DFT results

monoclinic Cu2CdSiTeS3 in No. 8 by r2SCAN → ρ 4.85 g cm⁻³, energy above the convex hull of competing phases 59 meV atom⁻¹, atomization energy per atom 3.58 eV/atom
cubic Laves phase TmIr2 by r2SCAN → ρ 17.58 g cm⁻³, DOS(E_F) 0.54 per eV per atom